First-principles data

crystal & space group & system & method & remark & ¹⁷O HFC principal value A$_{ii}$ (lowest in magnitude) [MHz] & principal component of A(¹⁷O) with the second-largest magnitude [MHz] & oxygen-17 hyperfine interaction tensor eigenvalue farthest from zero [MHz] & core contribution to the ¹⁷O Fermi contact term [MHz] \\
\hline
hafnium oxide (HfO$_2$) & Pca2$_1$, orthorhombic & Ti on the Hf site, charge +1, spin 1/2, about C1 symmetry, nucleus: O with 3 Hf at 2.05 to 2.16 Å, 2.73 Å from the atom with the most spin & DFT-HSE06 & a lower, rearranged state exists; the electron may be partly the host's own & 0.49 & 0.71 & -17.7 & 5.04 \\